Computed values

Task: estimate the DFT-r2SCAN result for the C_i defect in NTi [Fm-3m] (another low-energy site, C kicks out an N and takes its site, C next to 1 N, host N displaced off lattice sites, 0.44 Å from the nearest ideal N site).
Answer: Bader charge on C -0.56 e and Bader atomic volume of carbon 8.3 Å³

Task: estimate the r2SCAN+rVV10//rev-vdW-DF2 result for the reaction Ru(CO)4* → Ru(CO)3* + CO* on Ru(0001) precovered with 3.9 CO per nm² (1.02 nm² cell) (remark: the same calculation in rev-vdW-DF2 missed its lab check on clean surfaces' barriers; a ligand is bound by another atom than usual; an adsorbed state may be short-lived; the barrier may be far too high, as the top wasn't joined to the reactant; no saddle, as the path falls straight to the products).
Answer: E_a along the proposed path (from the adsorbed reactant) 0.41 eV

Task: estimate the LAK on r2SCAN geometries result for an O atom (bonded to 2 In and 1 Ga; 2.66 Å from the defect) at interstitial H (charge -1; as H on metal; nearest metals Ga at 1.6 Å, In at 2.5 Å, In at 2.8 Å, In at 3.0 Å and Ga at 3.2 Å) in amorphous In-Ga oxide (In:Ga = 2:1) (remark: such values missed their lab check; a learned potential made the glass; usually not the lowest form at this charge).
Answer: nuclear quadrupole coupling constant C_Q of ¹⁷O 5.66 MHz

Q: What does DFT-r2SCAN give for a Zn atom (bonded to 4 O; 3.94 Å from the defect) at an O vacancy holding two H (charge 0; as two H on metals; the missing O was bonded to 2 In and 1 Zn; nearest metals Zn at 1.8 Å, In at 1.9 Å, In at 2.4 Å, In at 3.1 Å and Zn at 3.6 Å) in amorphous indium-zinc oxide (1:2 In:Zn) (remark: not checked against measurements; a learned potential made the glass; with the core hole its sign may differ)?
A: The initial-state Zn 1s binding energy relative to the average for zinc in the defect-free film is -0.09 eV and the initial-state Zn 1s core-level shift (CLS) from the same atom's binding energy in the pristine structure is 0.11 eV.

Q: What does DFT-r2SCAN give for the V_Al–S complex in Al3Ti [I4/mmm] (minimum-energy Al position, S coordination: 4 Ti + 8 Al)?
A: The lowest of the three local vibrational mode energies of S (host atoms fixed) is 26 meV, the S vibrational energy ħω (middle of three modes, frozen host lattice) is 32 meV and the energy of the highest of the three local vibrational modes of S in a frozen host lattice is 32 meV.

Q: What does DFT-r2SCAN give for an O atom (bonded to 1 In, 1 Ga and 1 Zn; 3.82 Å from the defect) at an O vacancy with one H 2.3 Å away (charge -1; as H on metal; the missing O was bonded to 3 In; the metals nearest to the vacant site are In at 1.5 Å, In at 1.9 Å, In at 2.3 Å, In at 3.1 Å and In at 3.5 Å) in In-Ga-Zn oxide (amorphous, 10:1:1 metal atomic ratio) (remark: such values missed their lab check; a learned potential made the glass; it may ionize in a larger cell; metals trap two of the electrons, and in HSE06 such forms are almost never as stable as charge +1)?
A: The nuclear quadrupole coupling constant C_Q of ¹⁷O is 5.06 MHz and the quadrupolar asymmetry parameter η_Q is 0.29.

Q: What does DFT-PBEsol give for the Ni_i defect in monoclinic Ga2O3 (defect charge +2, spin magnetic moment 2 μ_B)?
A: The d(Ni–O) for the 6th nearest O atom is 2.25 Å, the k_stretch(Ni–O) for the 6th nearest O is 0.0 eV/Å², the distance between Ni and its nearest Ga neighbour is 2.34 Å, the Ni–Ga stretching force constant for the nearest Ga atom is 7.6 eV/Å², the Ni–Ga distance to the 2nd nearest Ga atom is 2.49 Å and the Ni–Ga stretching force constant for the 2nd nearest Ga atom is 4.7 eV/Å².

Task: estimate the r2SCAN+rVV10 result for the band of the antisymmetric Ir-C stretch of CH bonded to two C and Ir (mixed with the skeletal bend at CH bonded to two C and Ir; one mode per cell) at the reacting site after the step O-H* + Ir(MeCp)(chd) → O-Ir(chd)* + MeCpH (chd = 1,3-cyclohexadiene) on α-cristobalite SiO2(101) with a single-silanol density of 4.9 nm⁻² (cell area 1.6 nm²) (remark: the product may have lower forms).
Answer: bond length averaged over the stretching bonds 2.079 Å, k_∥ (Cartesian, interatomic, along the bond) 9.5 eV/Å² and proportion of the band due to the named motion 66 %

Task: estimate the rev-vdW-DF2 result for the band of the bend of CH bonded to two C and Ru (mixed with the C-C stretch of CH bonded to two C and Ru; the 4th highest in wavenumber of 7 such; one mode per cell) at the reacting site after the step RuCp2 → C10H9Ru* + H* (RuCp2 dissociates at a C-H bond of a ring) on iridium(111) carrying a quarter monolayer of oxygen in fcc hollows, (2×2) (cell area 1.0 nm²) (remark: not checked against measurements; the product may have lower forms).
Answer: IR band intensity per simulation cell (electric field along the surface normal) 0.1 km/mol

Q: What does TASK on r2SCAN geometries give for SiGe (F-43m) with Be on 1.56% of the Ge sites (3.7×10²⁰ cm⁻³) (ordered alloy, periodic array of neutral dopants, at the undoped r2SCAN lattice, no spin-orbit coupling) (remark: the same calculation in HSE06 missed its lab check)?
A: The optical effective mass of the undoped host at the same hole concentration in the rigid-band approximation is 0.293 m_0 and the unscreened ħω_p (undoped host, rigid bands, same hole concentration) is 1.86 eV.

Task: estimate the r2SCAN on HSE06 geometries result for Mg on Hf's site next to Nb on Hf's site in monoclinic HfO2 [P21/c] (charge 0, spin 1/2, about C1 symmetry, nucleus: O with 2 Hf at 2.00 to 2.01 Å and 1 Mg at 2.11 Å, 2.72 Å from the atom with the most spin) (remark: this charge is never the stable one; in a test radical the isotropic part was over 25% off the all-electron value).
Answer: isotropic ¹⁷O hyperfine constant A_iso -11.1 MHz and anisotropic ¹⁷O hyperfine coupling constant b (A∥ = a + 2b) -10.8 MHz

Task: estimate the DFT-PBEsol result for Sr- and O-deficient SrZrO3 perovskite (1 V_Sr and 1 V_O in 8 formula units) (lowest-energy configuration found, zero stress, space group Pm, pseudocubic axes with a ≤ b ≤ c) (remark: not checked against measurements; the cell is polar, so this may be a frozen ferroelectric's response; includes local shifts around the defects).
Answer: P_ionic from formal oxidation states 7.1 μC/cm²

Q: What does HSE06 ΔSCF on r2SCAN+rVV10 geometries give for a C atom (in C2H4; bonded to 2 H and C, and to Si of the surface) of reacted C2H4 (inserted into a surface Ge-Si bond) on chlorine-passivated Si0.5Ge0.5(100)-2×1 surface (one Cl on each dimer atom) (coverage = 0.82/nm2) (remark: not checked against measurements; one random arrangement of the alloy; other products may be lower)?
A: The C 1s binding energy minus that of C bonded to 2 H and C in gaseous C2H4 is -1.13 eV.

Task: estimate the CCSD(T)//ωB97X-D3(BJ) result for SiH2FI + HF → SiH2F2 + HI (gas-phase protonolysis).
Answer: reaction enthalpy ΔH_r (298 K) -73.2 kJ mol⁻¹

Task: estimate the transition-state theory on r2SCAN+rVV10 result for the reaction Si-CH3 + H2S → Si-SH + CH4 of one molecule with one Si-CH3 bond in porous organosilicate glass (SiCOH) with two methyl groups to three Si (modelled as Si27C18O45H54) (at one 1.84 Å bond picked as typical, with the attacked Si bonded to 3 O and 1 C, and the leaving C to 3 H and 1 Si at angles of 110°, 111° and 111° to the bond) (remark: not checked against measurements; the glass is a bond-switching model; no tunnelling or back reaction).
Answer: log10(A/s⁻¹) at 25 °C (ZPE term included in A) 12.1, log10 of the first-order rate constant in s⁻¹ at 400 °C for a molecule adjacent to the bond -7.6, log10 of the rate in s⁻¹, normalized per bond, at the equilibrium gas loading for 1 bar and 400 °C -11.7, log10(A/s⁻¹) at 400 °C (ZPE term included in A) 11.6, log10 of the first-order rate constant in s⁻¹ at 900 °C for a molecule adjacent to the bond 0.4 and log10 of the rate in s⁻¹, normalized per bond, at the equilibrium gas loading for 1 bar and 900 °C -4.3

Q: What does r2SCAN+rVV10 give for one Ag adatom at the A step of Ni(111), the step with a square microfacet (remark: this method missed its lab check on metal adatoms)?
A: The step-foot adsorption energy, E_ads = E(slab+atom) − E(slab) − E(atom) is -3.389 eV.

Q: What does DFT-HSE06 give for the Ir_Zr defect in monoclinic O2Zr (charge +1, spin 1, about C1 symmetry, nucleus: Ir with 6 O at 1.85 to 2.05 Å, part of the defect and with the most spin) (remark: the ground state is unsure)?
A: The local spin population from Voronoi analysis is 1.264 electrons, the s-orbital spin population in the atom's PAW sphere is 0.076 electrons, the net p-electron spin within the atom's projector augmented-wave sphere is 0.010 electrons, the d-orbital spin population in the atom's PAW sphere is 1.262 electrons and the f-projected spin magnetization within the atom's PAW sphere is 0.001 electrons.

Q: What does HSE06 on r2SCAN geometries give for an O atom (bonded to 1 In, 1 Ga and 2 Zn; 3.11 Å from the defect) at two interstitial H from a split H2 (charge 0; as one H on metal and a hydroxyl; the metals nearest to either H are In at 1.7 Å, Zn at 2.4 Å, Zn at 2.4 Å, In at 2.8 Å and Zn at 3.4 Å) in reduced-density amorphous InGaZnO4 (ρ = 4.75 g cm⁻³) (remark: such values missed their lab check; a learned potential made the glass; the structure isn't a minimum in HSE06)?
A: The nuclear quadrupole coupling constant C_Q of ¹⁷O is -2.82 MHz.

Task: estimate the DFT (LDA) result for wurtzite-phase GaN in which phosphorus occupies 2.08% of the anion positions (Ga48PN47 supercell, zero stress) (remark: the same calculation in r2SCAN+rVV10 missed its lab check).
Answer: in-plane optical dielectric constant (perpendicular to c) 5.79 and ε_∞ parallel to c 5.98

Task: estimate the r2SCAN+rVV10 result for the reaction Si-H* + Al(iBu)3 → Si-Al(iBu)2* + isobutane (ligand exchange on a hydrogen-ended surface) on (2×1) dimer reconstruction of silicon (100) bearing one chemisorbed hydrogen atom on each dimer atom (1.18 nm² supercell) (remark: its k-points omit Γ, so the gap may be too wide).
Answer: ε_HOMO of the starting slab relative to the vacuum level -5.25 eV, pre-reaction slab LUMO (vs. vacuum) -3.56 eV, E_HOMO − E_vac of the slab after the reaction step with any gaseous product removed -4.93 eV and position of the reacted slab's lowest empty electronic state relative to E_vac after release of any product gas -3.23 eV

Q: What does DFT-r2SCAN give for the 14 O atoms (those within 4 Å of the defect) at an O vacancy holding one H (charge +1; as H on metal; the missing O was bonded to 1 In and 3 Zn; nearest metals Zn at 2.0 Å, Zn at 2.2 Å, In at 2.6 Å, Zn at 2.7 Å and Zn at 3.2 Å) in amorphous indium-zinc oxide (1:5 In:Zn) (remark: not checked against measurements; a learned potential made the glass; without the cell's charged background, about 0.2 eV higher per unit of positive charge)?
A: The mean initial-state chemical shift in O 1s binding energy with respect to the same sites in the defect-free host is 0.13 eV.

Q: What does DFT-r2SCAN give for Ni on Al's site in Ta2AlC [P63/mmc] (remark: not checked against measurements)?
A: The defect formation energy of dissolved Ni, chemical potentials fixed by bulk Ni and bulk Al is 0.98 eV.

Task: estimate the DD-PBE0 on HSE06 geometries result for the Pt_Si defect in 3C-CSi [F-43m] (3C polytype, charge -1, spin 3/2, about Td symmetry, nucleus: Pt with 4 C at 2.07 Å, part of the defect and with the most spin) (remark: transition-metal guests' couplings missed their lab check; much of the isotropic part may be the PAW potential's error; the orbital term is left out, and may be large).
Answer: ¹⁹⁵Pt isotropic hyperfine constant -417 MHz

Task: estimate the HSE06 on r2SCAN+rVV10 geometries result for Y,Ta-codoped polar orthorhombic HfO2 (Pca2₁) with 6.25% Y and 6.25% Ta on the cation sites (epitaxially strained to the (001) plane of the polar phase at +2% biaxial strain, in its own lowest-energy orientation, single Hf28Y2Ta2O64 SQS) (remark: not checked against measurements).
Answer: relative energy with respect to the ferroelectric Pca2_1 film -9.9 meV per formula unit

Q: What does rev-vdW-DF2 give for the reaction RhCp(CO)2* + O* → Rh(CO)2* + cyclo[CH(O)CHCHCHCH]* on Rh(211) (remark: the barrier may be far too high, as the path may not begin at the reactant's lowest pose)?
A: The d_TS(Rh-C), breaking bond is 2.73 Å, the C–O distance in the transition state, forming bond is 2.02 Å, the modulus of the imaginary harmonic frequency of the transition structure on a rigid slab is 365 cm^-1, the net adsorbate charge at the transition state from Bader analysis is -0.95 e and the ZPE difference between transition state and initial state is -0.01 eV.

Q: What does DD-PBE0 on HSE06 geometries give for Ge on Al's site next to O on N's site in wurtzite AlN [P63mc] (charge +1, spin 1/2, about Cs symmetry, nucleus: Al with 1 O at 1.84 Å and 3 N at 1.86 to 1.89 Å, 3.3 Å from the atom with the most spin) (remark: this charge is never the stable one; the isotropic part lacks core polarization)?
A: The a_iso(²⁷Al) is -4.51 MHz and the b(²⁷Al) = (A_∥ − A_iso)/2 is 0.59 MHz.

Q: What does r2SCAN+rVV10 with HSE06 band edges give for the Ir_Cd defect in greenockite (CdS)?
A: The lower end of the stable charge-state range is 0.00 e.

Q: What does r2SCAN on HSE06 geometries give for Cu on Zn's site next to Mg on Zn's site in wurtzite ZnO [P63mc] (charge 0, spin 1/2, about C1 symmetry, nucleus: Cu with 4 O at 1.89 to 2.04 Å, part of the defect and with the most spin) (remark: transition-metal guests' couplings missed their lab check; much of the isotropic part may be the PAW potential's error; the orbital term is left out, and may be large)?
A: The copper-63 isotropic hyperfine parameter is -191 MHz.

Q: What does HSE06 (partly with r2SCAN force constants) + T-matrix and Boltzmann transport give for interstitial Al in rutile GeO2 [P42/mnm] (charge +3, no free-carrier scattering, 1e20 defects/cm³, averaged over directions) (remark: the same calculation in r2SCAN missed its lab check on dopants that give free carriers; the defect's scattering is probably a little low)?
A: The lattice thermal conductivity at 300 K with defect scattering from force-constant changes only (defect mass neglected) is 31.7 W/m-K.

Q: What does HSE06 on r2SCAN geometries give for the O atom (of those within 4 Å) whose 1s level changes most at an O vacancy (charge +2) in In-Ga-Zn oxide (amorphous, 2:3:1 metal atomic ratio) (remark: such values missed their lab check; a learned potential made the glass; some sites include a lasting rearrangement of the glass)?
A: The mean abs(C_Q) of ¹⁷O bonded to 1 In and 2 Ga (7 sites) is 5.13 MHz and the average absolute quadrupolar coupling constant C_Q of O-17, 4 sites bonded to 1 In, 2 Ga and 1 Zn is 2.80 MHz.

Task: estimate the DFT-r2SCAN result for an In atom (bonded to 5 O; 3.72 Å from the defect) at an O vacancy with one H 3.3 Å away (charge -1; as H on metal; the missing O was bonded to 1 In and 2 Ga; the metals nearest to the vacant site are In at 1.5 Å, Ga at 1.7 Å, Ga at 2.7 Å, Ga at 3.5 Å and In at 3.7 Å) in amorphous indium-gallium oxide (1:1 In:Ga) (remark: such values missed their lab check, which had only other elements; a learned potential made the glass; metals trap two of the electrons, and in HSE06 such forms are almost never as stable as charge +1).
Answer: ¹¹⁵In quadrupolar coupling constant C_Q 150 MHz and quadrupolar asymmetry parameter η_Q 0.54

Q: What does transition-state theory with Eckart tunneling on PBE0-D3(BJ)//ωB97X-D3(BJ) give for the protolytic cleavage of a ligand from RuF5 by (CH3)2NNH2 yielding Ru(CH3N(CH3)NH)F4 and HF in the gas phase (remark: the same calculation in ωB97M-V missed its lab check on rates; in ωB97M-V at 300 °C it's limited by collisions, so only an upper bound; needs a change of spin, so may be far slower; overstated, as the saddle lies below the reactants)?
A: The lg(k/cm³ molecule⁻¹ s⁻¹) for reaction on the quartet spin surface at 100 °C and p → ∞ is -9.5, the lg(k/cm³ molecule⁻¹ s⁻¹) for reaction on the quartet spin surface at 200 °C and p → ∞ is -9.4, the lg(k/cm³ molecule⁻¹ s⁻¹) for reaction on the quartet spin surface at 300 °C and p → ∞ is -9.4 and the lg(k/cm³ molecule⁻¹ s⁻¹) for reaction on the quartet spin surface at 400 °C and p → ∞ is -9.4.